{"formula": "OsO₄", "sg": "I-42m", "case": "at a pressure of 2 GPa", "xc": "r²SCAN+D3(BJ)", "calculated minimum vertical band gap [eV]": 3.442}
{"formula": "LiH₂I", "sg": "P2₁/m", "case": "(001) in-plane biaxial strain of -0.75%", "xc": "rev-vdW-DF2", "calculated minimum vertical band gap [eV]": 4.801}
{"formula": "Pb₂Sn₂SeS₃", "sg": "I4/mmm", "xc": "mTASK", "calculated minimum vertical band gap [eV]": 0.227}
{"formula": "GaAlBSb₃", "sg": "Cm", "xc": "LDA", "calculated minimum vertical band gap [eV]": 0.386}
{"formula": "Pb₃Hg₂S₅", "sg": "I4/mmm", "xc": "HSE", "calculated minimum vertical band gap [eV]": 1.189, "directionally averaged hole effective mass (harmonic mean) [m_e]": 0.387}
{"formula": "Ca₂ZnSb₂", "sg": "C2/m", "case": "(010) in-plane biaxial strain of +2%", "xc": "HSE", "calculated minimum vertical band gap [eV]": 0.386, "strain energy Es [meV atom⁻¹]": 5.876, "half-trace of the in-plane stress tensor (compression negative) [GPa]": 1.640}
{"formula": "C₂₂H₁₂N₂O₂S", "sg": "P-1", "case": "at a pressure of 2 GPa", "xc": "DSH", "calculated minimum vertical band gap [eV]": 1.894}
{"formula": "C₃H₆N₈", "sg": "P-1", "case": "at a pressure of 4 GPa", "xc": "DSH", "calculated minimum vertical band gap [eV]": 6.633}